Si4Ta4TiZr3 in C2/m by PBEsol -> compression modulus 169 GPa
CdPbSeTe in P3m1, at 3 GPa by HSEsol -> computed E_g 0.20 eV